According to WC, zincblende aluminum phosphide (space group F-43m) (under biaxial strain of -0.8% in the (111) plane) has an orientationally averaged effective hole mass (harmonic average) of 0.344 m₀.
At the GLLB-SC level, monoclinic magnesium metagermanate (space group C2/m) (under biaxial strain of +3% in the (001) plane) (remark: doubtful) shows an orientationally averaged effective hole mass (harmonic average) of 1.618 m₀.
According to DFT-PBE, KInH2O2 (space group Amm2) (at 6 GPa) has a volume of 13 Å^3/atom.
According to DFT-PBEsol, tetragonal Pb2HfTiO6 (space group P4/mmm) has an orientationally averaged effective hole mass (harmonic average) of 0.426 m₀.
At the r²SCANh level, monoclinic Bi4AsO4I (space group C2/m) (-0.75% [001] uniaxial strain) shows a calculated band gap Eg of 1.0 eV.
At the hybrid DFT (HSE06) level, a sheet of GeSe (+1% biaxial strain in its plane) (remark: doubtful) shows an electron affinity χ of 3.0 eV.
According to DFT (r2SCAN), DyPtBi (space group F-43m) (+0.5% biaxial strain in the (001) plane) (remark: doubtful: the cells may be in different spin or electronic states, so their differences needn't come from the stated change) has an electronic DOS in a window of about ±0.2 eV centered on the Fermi energy of 0.878 states/eV per atom, a Fermi-surface average of vF of 1.219 10⁵ m/s, a spin polarisation near the Fermi level of -79.52 % and a maximum local spin moment of 4.857 μ_B.
At the DFT-PBEsol level, MnFe2CoNi8 (space group Pmm2) (+1.6% biaxial strain in the (010) plane) shows an electronic DOS in a window of about ±0.4 eV centered on the Fermi energy of 0.868 states/eV per atom, a spin polarisation near the Fermi level of -40.71 % and a maximum local spin moment of 3.198 μ_B.
According to DFT-PBE, tetragonal LaAgTa2O7 (space group I-4m2) has a volume of 15 Å^3/atom.
At the DFT-PBEsol level, orthorhombic SrGe6N8 (space group Imm2) shows a calculated lowest direct bandgap of 3.198 eV.
According to DFT-PBEsol, monoclinic TaMoO4 (space group P2_1/c) has an electronic DOS in a window of about ±0.4 eV centered on the Fermi energy of 0.321 states/eV per atom and a spin polarisation near the Fermi level of 25.92 %.
At the revPBE level, θ-Al2Cu (space group I4/mcm) shows an electronic DOS in a window of about ±0.2 eV centered on the Fermi energy of 0.337 states/eV per atom.
At the PET-MAD-S 1.6+D3(BJ) (machine-learned potential) level, rhombohedral Y2ScInN4 (space group R3m) (under biaxial strain of -1.2% in the (11-20) plane) shows an E_strain of 4.319 meV atom⁻¹ and an avg. in-plane stress (+ = tension) of -4.535 GPa.
According to PET-OMAD-S (machine-learned potential), monoclinic Al2TaSbO8 (space group P2) has a volume of 10 Å^3/atom.
According to DFT-PBE, orthorhombic TaNb5As2P4 (space group Imm2) (remark: doubtful: it includes the strain energy of another functional's geometry) has a ΔEf of -0.9 eV per atom.
At the LDA (VWN) level, hexagonal Ta3Co3Ge2Si (space group P-6) shows a density of states at the Fermi energy of 0.750 states/eV per atom.